First-principles data

1. rock-salt TiN (Fm-3m), +1% biaxial strain in the (001) plane: RPBE density of states N(E) averaged over approximately EF ± 0.2 eV 0.449 states/eV per atom, avg. Fermi velocity vF 6.736 10⁵ m/s, E_strained − E_unstrained 3.710 meV atom⁻¹, avg. in-plane stress (+ = tension) 5.711 GPa
2. Th3Al2 (P4/mbm), (001) biaxial strain, ε∥ = +3%, ε⊥ = 0: PBEsol density of states N(E) averaged over approximately EF ± 0.2 eV 1.210 states/eV per atom, E_strained − E_unstrained 25.27 meV atom⁻¹, avg. in-plane stress (+ = tension) 4.795 GPa
3. ZrTaSi2 (P4/mmm): PBEsol density of states N(E) averaged over approximately EF ± 0.2 eV 0.535 states/eV per atom, avg. Fermi velocity vF 4.449 10⁵ m/s
4. RuRh2Ni (P3m1), on the lattice of RuCo2Ni: PBE density of states N(E) averaged over approximately EF ± 0.2 eV 1.167 states/eV per atom, avg. Fermi velocity vF 3.702 10⁵ m/s
5. Bi2SbGaTe6 (Cm), under biaxial strain of +0.5% in the (100) plane: LDA (remark: doubtful) density of states N(E) averaged over approximately EF ± 0.2 eV 0.134 states/eV per atom
6. NiCu3Al4 (P4/mmm), +1.5% biaxial strain in the (110) plane: SCAN density of states N(E) averaged over approximately EF ± 0.2 eV 0.239 states/eV per atom
7. HfTiSi2 (Cmmm): WC density of states N(E) averaged over approximately EF ± 0.2 eV 0.524 states/eV per atom
8. HfMoN2 (P-6m2), +1.6% biaxial strain in the (10-10) plane: rSCAN density of states N(E) averaged over approximately EF ± 0.2 eV 0.235 states/eV per atom, avg. Fermi velocity vF 2.507 10⁵ m/s
9. Ag2Al3 (P-3m1), ε_[0001] = -3%, uniaxial: LDA density of states N(E) averaged over approximately EF ± 0.2 eV 0.330 states/eV per atom
10. Fe2Co2Pd3Ni (P2/m), +1.6% biaxial strain in the (001) plane, other dimensions held: PBE density of states N(E) averaged over approximately EF ± 0.2 eV 0.947 states/eV per atom, electron spin polarization in an energy window around EF -69.86 %, maximum site-projected spin moment 2.995 Bohr magnetons, E_strained − E_unstrained 8.210 meV atom⁻¹, avg. in-plane stress (+ = tension) 6.187 GPa
11. Pb5C4Ge (R3m): LDA density of states N(E) averaged over approximately EF ± 0.2 eV 0.174 states/eV per atom
12. NiAs-type MoN, under biaxial strain of +0.5% in the (0001) plane: PBE density of states N(E) averaged over approximately EF ± 0.2 eV 0.487 states/eV per atom, avg. Fermi velocity vF 6.807 10⁵ m/s, E_strained − E_unstrained 0.895 meV atom⁻¹, avg. in-plane stress (+ = tension) 3.181 GPa
13. BaSrSb (Imm2): LDA density of states N(E) averaged over approximately EF ± 0.2 eV 0.412 states/eV per atom
14. H2CoO2 (P-3m1), under biaxial strain of +1.6% in the (0001) plane: optB88-vdW (remark: doubtful: the average over energy may be far from the value at the Fermi level itself, and can even change the other way) density of states N(E) averaged over approximately EF ± 0.2 eV 1.054 states/eV per atom
15. Cu3Au-type TiZn3: r²SCAN density of states N(E) averaged over approximately EF ± 0.2 eV 0.740 states/eV per atom, avg. Fermi velocity vF 3.837 10⁵ m/s
16. Sc6HgAlC2 (P4/mmm): LDA density of states N(E) averaged over approximately EF ± 0.2 eV 0.779 states/eV per atom
17. GeSb2S4 (R-3m), (0001) biaxial strain, ε∥ = +1%, ε⊥ = 0: LDA density of states N(E) averaged over approximately EF ± 0.2 eV 0.404 states/eV per atom, E_strained − E_unstrained 2.137 meV atom⁻¹, avg. in-plane stress (+ = tension) 1.608 GPa
18. Pt4GeSi3 (Pm): r²SCAN density of states N(E) averaged over approximately EF ± 0.2 eV 0.214 states/eV per atom
19. RuCoGaAl (P4mm): PBE density of states N(E) averaged over approximately EF ± 0.2 eV 0.600 states/eV per atom, avg. Fermi velocity vF 3.549 10⁵ m/s
20. FePtNi2 (Fm-3m): LDA (remark: doubtful: a missing or small moment may come from starting with too little spin, or none) density of states N(E) averaged over approximately EF ± 0.2 eV 2.140 states/eV per atom, avg. Fermi velocity vF 1.917 10⁵ m/s
21. Pt2GeNi (Pmn21), with the lattice vectors of Pt2GeSi: r²SCAN+rVV10 density of states N(E) averaged over approximately EF ± 0.2 eV 0.796 states/eV per atom
22. PtGe2Te3 (Immm): vdW-DF-cx density of states N(E) averaged over approximately EF ± 0.2 eV 0.401 states/eV per atom
23. NbWMo2 (Pm), (001) biaxial strain, ε∥ = +3%, ε⊥ = 0: PBE density of states N(E) averaged over approximately EF ± 0.2 eV 0.455 states/eV per atom, E_strained − E_unstrained 45.53 meV atom⁻¹, avg. in-plane stress (+ = tension) 14.40 GPa
24. hcp Li (P63/mmc), ε = +2% along [11-20], all other strain components zero: r²SCAN+rVV10 density of states N(E) averaged over approximately EF ± 0.2 eV 0.459 states/eV per atom, avg. Fermi velocity vF 8.417 10⁵ m/s, E_strained − E_unstrained 0.570 meV atom⁻¹, applied uniaxial stress (σ > 0 for tension) 0.330 GPa
25. NaAuCl2 (Amm2): LDA density of states N(E) averaged over approximately EF ± 0.2 eV 0.102 states/eV per atom
26. PdGe (I-4m2): PBEsol density of states N(E) averaged over approximately EF ± 0.2 eV 0.513 states/eV per atom
27. B2 NiMn (Pm-3m): PBE density of states N(E) averaged over approximately EF ± 0.2 eV 0.744 states/eV per atom, avg. Fermi velocity vF 3.629 10⁵ m/s, electron spin polarization in an energy window around EF -58.10 %, maximum site-projected spin moment 3.472 Bohr magnetons
28. Hf2Ta3C5 (R-3m), under an applied pressure of 4.5 GPa: r²SCAN density of states N(E) averaged over approximately EF ± 0.2 eV 0.235 states/eV per atom
29. HfMoC2 (P4/mmm): PBEsol density of states N(E) averaged over approximately EF ± 0.2 eV 0.398 states/eV per atom, avg. Fermi velocity vF 6.699 10⁵ m/s
30. MnRhPdSn (F-43m), under an applied pressure of 15 GPa: WC density of states N(E) averaged over approximately EF ± 0.2 eV 0.600 states/eV per atom, avg. Fermi velocity vF 5.001 10⁵ m/s, electron spin polarization in an energy window around EF -22.57 %, maximum site-projected spin moment 3.671 Bohr magnetons
31. BiGaPSb (Pmm2): rSCAN density of states N(E) averaged over approximately EF ± 0.2 eV 0.357 states/eV per atom, avg. Fermi velocity vF 5.411 10⁵ m/s
32. Ag2Ga2SSe3 (P3m1): r²SCAN+rVV10 density of states N(E) averaged over approximately EF ± 0.2 eV 0.392 states/eV per atom